[AMSET (on r²SCAN's bands)] SrAl4C2N2 (#84), wavelength: 405, thickness: 400, diameter: 20, bias: 0.8, gap: HSE06, bands: semilocal: mobility of electrons in the photodiode = 111.9 cm²/(V s), mobility of holes in the photodiode = 24.5 cm²/(V s)
[AMSET (on HSE06's bands)] LaYCS (R3m), wavelength: 850, thickness: 600, diameter: 5, bias: 1.2, gap: HSE06, bands: hse06: mobility of electrons in the photodiode = 188.8 cm²/(V s), mobility of holes in the photodiode = 45.9 cm²/(V s)
[AMSET (on r²SCAN's bands)] LuYGaSbO7 (#15), wavelength: 248, thickness: 2000, diameter: 50, bias: 3, gap: HSE06, bands: semilocal, hole mobility: 2.5 (remark: with an input set by hand): mobility of electrons in the photodiode = 80.5 cm²/(V s)
[AMSET (on r²SCAN's bands)] MgSn2O5 (C2/c): mobility of electrons in the photodiode = 181.3 cm²/(V s), mobility of holes in the photodiode = 2.8 cm²/(V s)
[AMSET (on r²SCAN's bands)] Y2SbO4(AsO4) (#13), wavelength: 193, thickness: 1000, diameter: 30, bias: 2, gap: HSE06, bands: semilocal: mobility of electrons in the photodiode = 23.5 cm²/(V s), mobility of holes in the photodiode = 1.3 cm²/(V s)
[AMSET (on r²SCAN's bands)] Sc3InO6 (Pcca), wavelength: 193, thickness: 1200, diameter: 40, bias: 3, gap: HSE06, bands: semilocal: mobility of electrons in the photodiode = 106.2 cm²/(V s), mobility of holes in the photodiode = 5.8 cm²/(V s)
[AMSET (on HSE06's bands)] Sr3Sn4S5 (R-3m), wavelength: 980, thickness: 1500, diameter: 20, bias: 2, gap: HSE06, bands: hse06: mobility of electrons in the photodiode = 735.6 cm²/(V s), mobility of holes in the photodiode = 382.6 cm²/(V s)
[AMSET (on r²SCAN's bands)] Li2Cd(CN2)2 (#164), wavelength: 277, thickness: 2000, diameter: 50, bias: 3, gap: HSE06, bands: semilocal: mobility of electrons in the photodiode = 19.8 cm²/(V s), mobility of holes in the photodiode = 6.7 cm²/(V s)
[AMSET (on r²SCAN's bands)] Cd2Ge2AsP3 (#5), wavelength: 670, thickness: 2000, diameter: 20, bias: 3, gap: HSE06, bands: semilocal: mobility of electrons in the photodiode = 3157.8 cm²/(V s), mobility of holes in the photodiode = 474.7 cm²/(V s)
[AMSET (on r²SCAN's bands)] magnesium tin nitride (#55), wavelength: 470, thickness: 500, diameter: 20, bias: 1.2, gap: HSE06, bands: semilocal: mobility of electrons in the photodiode = 1295.8 cm²/(V s), mobility of holes in the photodiode = 88.2 cm²/(V s)
[AMSET (on r²SCAN's bands)] zirconium tungstate (#12), wavelength: 193, thickness: 1200, diameter: 40, bias: 3, gap: HSE06, bands: semilocal: mobility of electrons in the photodiode = 14.0 cm²/(V s), mobility of holes in the photodiode = 3.2 cm²/(V s)
[AMSET (on HSE06's bands)] InAl4BiSb4 (#160), wavelength: 940, thickness: 800, diameter: 10, bias: 2.8, gap: HSE06, bands: hse06: mobility of electrons in the photodiode = 532.5 cm²/(V s), mobility of holes in the photodiode = 930.1 cm²/(V s)
[AMSET (on r²SCAN's bands)] KNaScInO4 (R3m), wavelength: 248, thickness: 2000, diameter: 50, bias: 3, gap: HSE06, bands: semilocal: mobility of electrons in the photodiode = 64.3 cm²/(V s), mobility of holes in the photodiode = 9.3 cm²/(V s)
[AMSET (on r²SCAN's bands)] Na3WSb3Te2O18 (#143), wavelength: 248, thickness: 2000, diameter: 80, bias: 5, gap: HSE06, bands: semilocal: mobility of electrons in the photodiode = 79.2 cm²/(V s), mobility of holes in the photodiode = 6.0 cm²/(V s)
[AMSET (on r²SCAN's bands)] MgZnGe2As4 (#82), wavelength: 630, thickness: 500, diameter: 5, bias: 0, gap: HSE06, bands: semilocal: mobility of electrons in the photodiode = 5069.2 cm²/(V s), mobility of holes in the photodiode = 427.0 cm²/(V s)
[AMSET (on r²SCAN's bands)] ZnBeO2 (#33), wavelength: 193, thickness: 1200, diameter: 40, bias: 3, gap: HSE06, bands: semilocal: mobility of electrons in the photodiode = 159.6 cm²/(V s), mobility of holes in the photodiode = 11.0 cm²/(V s)